- orthorhombic Nb3Co4Ge2Si2 [Immm]: HISS volume 12.9 A^3/atom